Simulation summary

Compound, Symmetry, Theory, Result, expt.
KMnCl3, Pnma, r²SCAN+rVV10, E_f -1.96 eV per atom, "KMnCl3 (phase not stated): formation enthalpy = -223.4 kcal/mol, or -1.938 eV/atom (298 K, solution calorimetry)"
Cu2SrO2, "I4_1/amd, #141", HSE06, calculated E_gap 3.12 eV, "band gap = 3.3 eV (tetragonal, direct)"
ZrBa2Si2O8, "P4bm, #100", r2SCAN, "calculated smallest direct band-gap energy Eg,dir 5.12 eV", -
wolframite-type MoMgO4, "P2/c, #13", r2SCAN, crystallographic density Dx 4.69 g/cc; energy relative to competing phases 6 meV atom⁻¹; cohesive energy 5.60 eV per atom, -
ThCr2Si2-type Co2BaAs2, "I4/mmm, #139", PBE, E_f -0.62 eV per atom, -
MnNiAc2O6, "R-3, #148", PBE+U, maximum local magnetic moment 2.86 μB; Js 0.46 T; energy by which FM order is favored over the best competing order 37 meV per magnetic atom, -
IrVAs, "Pnma, #62", "r²SCAN linear response, mean field", mean-field Néel temperature T_N from linear-response theory 911 K, -
Ag3TlS2, "P-3m1, #164", HSEsol, "calculated smallest direct band-gap energy Eg,dir 2.12 eV; crystallographic density Dx 6.54 g/cc; energy relative to competing phases 59 meV atom⁻¹", -